First-principles data

At the PBEsol level, PtTiRb4Br12 (P-3m1, No. 164) shows a cell volume per atom of 32.1 Å^3/atom. According to LCBOP (force field), C (Fd-3m) (+3.6% biaxial strain in the (001) plane) has a wavenumber of the lowest-lying optical phonon at the Brillouin zone centre (negative if imaginary) of 717.0 cm^-1.